First-principles data

Compound  Case  Functional  Remark  ΔE_rxn for the ligand-uptake step [eV]
(001) facet of SnF₄  reaction Sn* + F* + NH3(g) → Sn(NH2)* + HF(g) at a top Sn atom (originally bonded to 6 F), 1.65 nm² surface cell  RPBE//r2SCAN+rVV10  not checked against measurements  0.17
(101̄0) facet of LaCl₃  reaction La* + Cl* + H2O(g) → La(OH)* + HCl(g) at a top La atom (originally bonded to 8 Cl), 1.96 nm² surface cell  ωB97M-V//r2SCAN+rVV10  not checked against measurements  0.37